DFT results

A Na_i center in eulytite (Bi4Si3O12) was studied in r2SCAN, against HSE06's band edges, where its defect's donor level, below the conduction-band bottom equals 1.26 eV, its defect's acceptor level, above the valence-band top equals 4.07 eV and its defect's deepest level, from the nearer band edge equals 1.26 eV.
A Rh_B center in zinc-blende BP was studied in r2SCAN, against HSE06's band edges, where its defect's donor level, below the conduction-band bottom equals 1.19 eV, its defect's acceptor level, above the valence-band top equals 1.92 eV and its defect's deepest level, from the nearer band edge equals 0.77 eV.
Interstitial Co in Al2SiTe (space group I-42d) was studied in r2SCAN, against HSE06's band edges, where its defect's donor level, below the conduction-band bottom equals 0.54 eV, its defect's acceptor level, above the valence-band top equals 1.57 eV and its defect's deepest level, from the nearer band edge equals 0.54 eV.
Interstitial Na in beta-GaS (space group P63/mmc) was studied in r2SCAN+rVV10, against HSE06's band edges, where its defect's donor level, below the conduction-band bottom equals 0.44 eV, its defect's acceptor level, above the valence-band top equals 1.97 eV and its defect's deepest level, from the nearer band edge equals 0.44 eV.
A Cr_Si center in moganite (SiO2) (space group #15) was studied in r2SCAN, against HSE06's band edges, where its defect's donor level, below the conduction-band bottom equals 5.66 eV, its defect's acceptor level, above the valence-band top equals 5.24 eV, its defect's deepest level, from the nearer band edge equals 2.53 eV, its peak of the defect's emission equals 3.87 eV and its defect's classical barrier to capture equals 2.75 eV.
A Zn_i center in Mg2C3 (space group #58) was studied in r2SCAN, against HSE06's band edges, where its defect's donor level, below the conduction-band bottom equals 0.68 eV and its defect's deepest level, from the nearer band edge equals 1.06 eV.
A N_O center in Cd2HgO3 (space group #166) was studied in r2SCAN, against HSE06's band edges, where its defect's donor level, below the conduction-band bottom equals 0.53 eV and its defect's deepest level, from the nearer band edge equals 0.53 eV.
A Na_i center in Al6Sr2O11 (space group #58) was studied in a hydrogen-like model (on r2SCAN's band mass) (remark: a hydrogen-like estimate), where its defect's donor level, below the conduction-band bottom equals 0.05 eV and its defect's deepest level, from the nearer band edge equals 0.05 eV.
A Zn_i center in zinc-blende InAs was studied in a hydrogen-like model (on r2SCAN+rVV10's band mass) (remark: a hydrogen-like estimate), where its defect's donor level, below the conduction-band bottom equals 0.00 eV and its defect's deepest level, from the nearer band edge equals 0.01 eV.
A Mn_Si center in ordered Cd0.5Zn0.5SiP2 (space group #82) was studied in r2SCAN, against HSE06's band edges, where its defect's donor level, below the conduction-band bottom equals 1.64 eV, its defect's acceptor level, above the valence-band top equals 0.83 eV, its defect's deepest level, from the nearer band edge equals 0.83 eV, its peak of the defect's emission equals 1.18 eV and its defect's classical barrier to capture equals 2.71 eV.
A Se_i center in Ti3La4O12 (space group #148) was studied in r2SCAN, against HSE06's band edges, where its defect's donor level, below the conduction-band bottom equals 1.81 eV, its defect's acceptor level, above the valence-band top equals 3.49 eV and its defect's deepest level, from the nearer band edge equals 2.16 eV.
Within r2SCAN, against HSE06's band edges, a Fe_i center in B4C (space group #8) is found to have a defect's donor level, below the conduction-band bottom of 1.96 eV, a defect's acceptor level, above the valence-band top of 2.83 eV and a defect's deepest level, from the nearer band edge of 1.84 eV.
Interstitial As in Ca5Ga6O14 (space group Cmc21) was studied in r2SCAN, against HSE06's band edges, where its defect's donor level, below the conduction-band bottom equals 1.66 eV, its defect's acceptor level, above the valence-band top equals 3.25 eV and its defect's deepest level, from the nearer band edge equals 2.10 eV.
Within r2SCAN, against HSE06's band edges, Au on Zn's site in ZnH2C4O4 (space group C2/c) is found to have a defect's donor level, below the conduction-band bottom of 3.48 eV, a defect's acceptor level, above the valence-band top of 2.63 eV, a defect's deepest level, from the nearer band edge of 2.06 eV, a peak of the defect's emission of 1.64 eV and a defect's classical barrier to capture of 0.67 eV.
Within r2SCAN, against HSE06's band edges, a Cu_Zn center in GaZn2PN4 (space group #82) is found to have a defect's donor level, below the conduction-band bottom of 3.25 eV, a defect's acceptor level, above the valence-band top of 2.14 eV, a defect's deepest level, from the nearer band edge of 1.74 eV, a peak of the defect's emission of 1.74 eV and a defect's classical barrier to capture of 1.88 eV.
A Mo_W center in ordered W0.5Mo0.5O3 (space group #38) was studied in r2SCAN, against HSE06's band edges, where its defect's donor level, below the conduction-band bottom equals 1.75 eV and its defect's deepest level, from the nearer band edge equals 0.98 eV.
Interstitial Fe in BeSnP2 (space group I-42d) was studied in r2SCAN, against HSE06's band edges, where its defect's donor level, below the conduction-band bottom equals 0.53 eV and its defect's deepest level, from the nearer band edge equals 0.53 eV.
Within r2SCAN+rVV10, against HSE06's band edges, a Pd_As center in In3AsSe6 (space group #2) is found to have a defect's donor level, below the conduction-band bottom of 0.86 eV, a defect's acceptor level, above the valence-band top of 0.85 eV and a defect's deepest level, from the nearer band edge of 0.57 eV.
Within r2SCAN, against HSE06's band edges, V on Ge's site in In4GeS4 (space group Pa-3) is found to have a defect's donor level, below the conduction-band bottom of 1.23 eV, a defect's acceptor level, above the valence-band top of 1.82 eV and a defect's deepest level, from the nearer band edge of 0.79 eV.
Within r2SCAN, against HSE06's band edges, a Be_i center in ZnCaSi3O8 (space group #2) is found to have a defect's donor level, below the conduction-band bottom of 2.02 eV and a defect's deepest level, from the nearer band edge of 2.02 eV.
Within r2SCAN+rVV10, against HSE06's band edges, Bi on S's site in 1T-ZrS2 (space group P-3m1) is found to have a defect's donor level, below the conduction-band bottom of 0.52 eV, a defect's acceptor level, above the valence-band top of 1.22 eV and a defect's deepest level, from the nearer band edge of 0.76 eV.
Interstitial Cu in β-SnS (space group Cmcm) was studied in a hydrogen-like model (on r2SCAN+rVV10's band mass) (remark: a hydrogen-like estimate), where its defect's donor level, below the conduction-band bottom equals 0.00 eV and its defect's deepest level, from the nearer band edge equals 0.00 eV.
Within r2SCAN+rVV10, against HSE06's band edges, a Pb_Bi center in guanajuatite (Bi2Se3) is found to have a defect's donor level, below the conduction-band bottom of 1.12 eV, a defect's acceptor level, above the valence-band top of 0.41 eV and a defect's deepest level, from the nearer band edge of 0.41 eV.
A Pt_Ga center in β-Ga2O3 (space group #12) was studied in r2SCAN, against HSE06's band edges, where its defect's donor level, below the conduction-band bottom equals 1.24 eV and its defect's deepest level, from the nearer band edge equals 1.24 eV.
Within r2SCAN, against HSE06's band edges, a Cr_Zr center in ZrO2 (space group #29) is found to have a defect's donor level, below the conduction-band bottom of 3.97 eV, a defect's acceptor level, above the valence-band top of 2.08 eV, a defect's deepest level, from the nearer band edge of 2.08 eV, a peak of the defect's emission of 2.24 eV and a defect's classical barrier to capture of 1.07 eV.
Within r2SCAN, against HSE06's band edges, a P_i center in wurtzstannite HgCu2GeS4 is found to have a defect's donor level, below the conduction-band bottom of 0.67 eV, a defect's acceptor level, above the valence-band top of 1.08 eV and a defect's deepest level, from the nearer band edge of 0.51 eV.
Within r2SCAN, against HSE06's band edges, a Be_Al center in HfAl2O5 (space group #63) is found to have a defect's donor level, below the conduction-band bottom of 5.25 eV, a defect's acceptor level, above the valence-band top of 1.56 eV and a defect's deepest level, from the nearer band edge of 1.56 eV.
A F_i center in Cd2GeAs4 (space group #62) was studied in r2SCAN, against HSE06's band edges, where its defect's donor level, below the conduction-band bottom equals 0.65 eV.
Within r2SCAN, against HSE06's band edges, a N_i center in LN-type SnZnO3 is found to have a defect's donor level, below the conduction-band bottom of 1.18 eV and a defect's deepest level, from the nearer band edge of 1.43 eV.
Within r2SCAN+rVV10, against HSE06's band edges, a F_i center in AlMg2AgTe4 (space group #121) is found to have a defect's donor level, below the conduction-band bottom of 2.19 eV, a defect's acceptor level, above the valence-band top of 0.48 eV and a defect's deepest level, from the nearer band edge of 0.48 eV.
Within r2SCAN, against HSE06's band edges, an In_C center in diamond (C) is found to have a defect's donor level, below the conduction-band bottom of 4.33 eV, a defect's acceptor level, above the valence-band top of 1.84 eV and a defect's deepest level, from the nearer band edge of 1.84 eV.
Within a hydrogen-like model (on r2SCAN's band mass), a Ga_Pd center in vysotskite (PdS) (space group #84) (remark: a hydrogen-like estimate) is found to have a defect's donor level, below the conduction-band bottom of 0.02 eV and a defect's deepest level, from the nearer band edge of 0.02 eV.